La₃₂SiN₃₁ in Pm-3m
functional: r2SCAN
formation energy: -1.46 eV per atom